Task: estimate the r2SCAN+rVV10 result for HgGa4Sb4Te (space group R3m).
Answer: V/N 30 A^3/atom

Task: estimate the r2SCAN+U result for orthorhombic Ca3Ni2O7 (space group Cmc21).
Answer: V/N 11 A^3/atom

Q: What does r2SCANh give for orthorhombic CoPt15Se16 (space group Fmmm)?
A: The formation energy per atom is -0.4 eV/atom.

Q: What does r2SCAN+rVV10 give for orthorhombic YOsB4 (space group Pbam)?
A: The V/N is 10 A^3/atom.

Q: What does r²SCAN give for SrLaZnRuO6 (space group P21)?
A: The shear modulus G is 62 GPa and the modulus of elasticity is 165 GPa.

Q: What does r²SCAN give for monoclinic Ho5Rh2O12 (space group C2/m) (remark: 4f moments left out; the magnetic order is undecided)?
A: The magnetization M is 0.2 Bohr magnetons per atom.

Q: What does r²SCAN give for triclinic Sn7Ge16RuO48 (space group P1)?
A: The shear modulus G is 50 GPa and the modulus of elasticity is 123 GPa.

Task: estimate the r²SCAN result for orthorhombic AgPtPS2 (space group Cmc21).
Answer: B0 110 GPa

Q: What does r²SCAN give for pyrochlore yttrium hafnate (space group Fd-3m)?
A: The ρ is 7.51 g cm⁻³, the energy above the convex hull of competing phases is 33 meV atom⁻¹ and the atomization energy per atom is 7.56 eV/atom.

Task: estimate the HSE result for trigonal ZnHfN2 (space group P3m1).
Answer: magnetization M 0.0 Bohr magnetons per atom

Task: estimate the r²SCAN result for orthorhombic Ni7Zn2Ga3 (space group Fmmm).
Answer: elongation of the equilibrium morphology 1, flatness of the Wulff construction 1.014, Wulff-shape surface energy Σγ_hkl A_hkl/ΣA_hkl 1.65 J m⁻², formation energy of a 5 nm nanoparticle -0.153 eV/atom and equilibrium morphology sphericity 0.91

Q: What does GGA-PBEsol give for SrZnBi2 (space group I4/mmm)?
A: The computed E_gap is 0.0 eV.

Task: estimate the r2SCAN+rVV10 result for the rhombohedral Zr2NiAl3 (11-20) surface (space group R-3m).
Answer: workfunction 4.2 eV

Q: What does r2SCAN+rVV10 give for the (100) surface of CsEuAsSe3 (space group P21/c)?
A: The surface energy is 0.3 J m⁻².

Q: What does r²SCAN give for the orthorhombic Fe5Ni3 (001) surface (space group Cmmm)?
A: The surface energy is 2.4 J m⁻².

Task: estimate the the study of a defect (r2SCAN, against HSE06's band edges) result for a Mg_Na center in tetragonal NaB3 (space group P4/mbm).
Answer: defect formation energy at mid-gap under the most favorable growth conditions 0.91 eV